formula; case; functional; remark; ⁶⁷Zn C_Q [MHz]
amorphous InGaZnO4 (cooled at 3 K/ps); "Zn atom (bonded to 4 O and 1 H; to 4 O without the defect; 1.84 Å from the defect) at an O vacancy holding one H (charge -1; as H on metal; the missing O was bonded to 2 Ga and 2 Zn; nearest metals Zn at 1.3 Å, Zn at 1.6 Å, Ga at 2.3 Å, In at 2.8 Å and Ga at 3.2 Å)"; HSE06 on r²SCAN geometries; "such values missed their lab check; a learned potential made the glass; it may ionize in a larger cell; metals trap two of the electrons, and in HSE06 such forms are almost never as stable as charge +1"; -10.5